{"formula": "Ba2In3Mg", "sg": "Cm", "case": "at 1.5 GPa", "xc": "DFT-PBEsol", "computed electronic band gap [eV]": 0.00}
{"formula": "Ge8Si3Sn", "sg": "Pmm2", "xc": "DFT-r2SCAN", "remark": "without LO-TO splitting", "highest-frequency Γ mode without LO–TO splitting [cm^-1]": 458}
{"formula": "HfTaN", "sg": "P3m1", "xc": "MS2", "average volume per atom [Å³/atom]": 14.1}
{"formula": "AlAuSSe", "sg": "P-1", "xc": "PBEsol+D3", "remark": "doubtful: it includes the strain energy of another functional's geometry", "formation energy referenced to the C2/c phases of AuAlS2 and AuAlSe2 [meV per atom]": 12.25}
{"formula": "ScAgS2", "sg": "P3m1", "xc": "DFT-PBEsol", "εs": 18.3}
{"formula": "CaGaSrZn", "sg": "F-43m", "case": "on the lattice of SrCaMgGa", "xc": "DFT-HSE06", "electronic DOS in a window of about ±0.2 eV centered on the Fermi energy [states/eV per atom]": 0.561}
{"formula": "SrMgAg5", "sg": "I-4m2", "xc": "r2SCAN+D3(BJ)-ATM", "formation energy from the elements [eV per atom]": -0.19}
{"formula": "Sc2AlN3", "sg": "P-3m1", "case": "-1.5% biaxial strain in the (0001) plane", "xc": "DFT-r2SCAN", "strain energy per atom [meV per atom]": 8.664, "mean in-plane stress (negative in compression) [GPa]": -8.765}
{"formula": "RbNa2YCl6", "sg": "R3", "xc": "DFT-HSE06", "computed minimum vertical band gap [eV]": 6.857}
{"formula": "PtS3Se3Sn2", "sg": "P3m1", "xc": "DD-r2SCANH", "computed electronic band gap [eV]": 0.96}
{"formula": "palmierite-type Ba3Nb2O8", "sg": "R-3m", "case": "-2.4% biaxial strain in the (0001) plane, other dimensions held", "xc": "DFT-r2SCAN", "remark": "without LO-TO splitting", "highest-frequency Γ mode without LO–TO splitting [cm^-1]": 874}
{"formula": "AgAlCa2Te4", "sg": "I-42m", "xc": "DFT-r2SCAN", "conduction-band effective mass [m0]": 0.23}